Calculated properties

PdAc₂As₂ in No. 160 was studied in DFT (r2SCAN), where its magnetic moment equals 0.0 μB per atom.
Within DFT (r2SCAN), Al₃Cu₂Ge in No. 160 is found to have a calculated band gap of 0.0 eV.